Calculated properties

A sheet of HfZr<sub>2</sub>TiS<sub>8</sub> was studied in hybrid DFT (HSE06), where its VBM depth below vacuum equals 6.92 eV. The (010) face of In<sub>2</sub>Ga<sub>2</sub>STe<sub>5</sub> [Cm] (6.2 Å film) was studied in DFT (PBEsol) (remark: doubtful: the cells may differ in a second way, such as a distortion that only some of them made, so their differences needn't come from the stated change), where its VBM depth below vacuum equals 5.09 eV. The (11-20) surface of TlCrOsO6 [P312] (5.1 Å film) was studied in DFT (r2SCAN), where its VBM depth below vacuum equals 6.47 eV. Within HSEsol, a sheet of WMoS<sub>2</sub>Se<sub>2</sub> [C2/m] (3 layers) (remark: doubtful) is found to have a VBM depth below vacuum of 5.13 eV. The (010) face of In<sub>3</sub>Al<sub>2</sub>N<sub>2</sub>P<sub>3</sub> [Imm2] (5.8 Å film) was studied in TASK, where its VBM depth below vacuum equals 4.72 eV. Within r2SCAN+D4, the (100) face of Cd<sub>2</sub>Zn<sub>3</sub>SSe<sub>4</sub> [C2] (13.7 Å film) is found to have a VBM depth below vacuum of 5.70 eV. The (11-20) face of NaYSSe [R3m] (6.0 Å film) was studied in vdW-DF3-opt2, where its VBM depth below vacuum equals 4.76 eV. The (010) face of Rb<sub>2</sub>Cu<sub>2</sub>ZrS<sub>4</sub> [C2/m] (5.7 Å film) was studied in r2SCAN+rVV10, where its VBM depth below vacuum equals 3.21 eV. The (100) face of RbSnCl<sub>3</sub> (rubidium trichlorostannate) [P2<sub>1</sub>/m] (22.0 Å film) was studied in PBEsol+D3, where its VBM depth below vacuum equals 5.62 eV. Within DFT (PBEsol), the (010) face of LaInO<sub>3</sub> (lanthanum indium oxide) [P2<sub>1</sub>/m] (8.2 Å film) is found to have a VBM depth below vacuum of 5.28 eV. Within r2SCAN+rVV10, a sheet of IrSF (remark: doubtful) is found to have a VBM depth below vacuum of 6.00 eV. Within PBEsol+D3(BJ), the (11-20) surface of Ga3AlP3Sb [R3m] (7.9 Å film) is found to have a VBM depth below vacuum of 5.02 eV. Within hybrid DFT (HSE06), the (010) surface of Mg2TaN3 [C2/m] (13.9 Å film) is found to have a VBM depth below vacuum of 5.05 eV. The (11-20) face of Ba<sub>2</sub>AuO<sub>2</sub>I [R-3m] (4.3 Å film) was studied in DFT (r2SCAN), where its VBM depth below vacuum equals 3.68 eV. The (11-20) face of Cd<sub>3</sub>Zn<sub>2</sub>S<sub>2</sub>Te<sub>3</sub> [R3m] (4.3 Å film) was studied in DFT (LDA), where its VBM depth below vacuum equals 5.82 eV. Within MGGAC, the (100) face of CsAlTe<sub>2</sub> [I4/mcm] (13.4 Å film) is found to have a VBM depth below vacuum of 5.75 eV. Within DFT (r2SCAN), a sheet of InGaCl6 is found to have a VBM depth below vacuum of 8.39 eV. Within hybrid DFT (HSE06), the (100) face of Na<sub>2</sub>PdSe<sub>2</sub> [Cmc2<sub>1</sub>] (3.7 Å film) is found to have a VBM depth below vacuum of 4.58 eV. Within DFT (r2SCAN), the (010) face of Na<sub>2</sub>PtS<sub>2</sub> [Immm] (6.6 Å film) is found to have a VBM depth below vacuum of 4.83 eV. Within hybrid DFT (HSE06), the (010) surface of KNa2P [Pmmn] (9.6 Å film) is found to have a VBM depth below vacuum of 2.88 eV. Within HSE06+D3, a sheet of Ge<sub>2</sub>PtSe<sub>2</sub>Te<sub>2</sub> [C2/m] (2 layers) is found to have a VBM depth below vacuum of 5.69 eV. Within DFT (LDA), the (100) face of MgSeO<sub>4</sub> (magnesium selenate) [I-4] (8.1 Å film) is found to have a VBM depth below vacuum of 9.00 eV. The (11-20) face of SnGe<sub>3</sub>S<sub>2</sub>Se<sub>2</sub> [R3m] (5.9 Å film) was studied in DFT (PBEsol), where its VBM depth below vacuum equals 4.65 eV. Within DFT (PBEsol), the (11-20) face of RbCoBiCl<sub>6</sub> [P312] (10.0 Å film) is found to have a VBM depth below vacuum of 5.35 eV.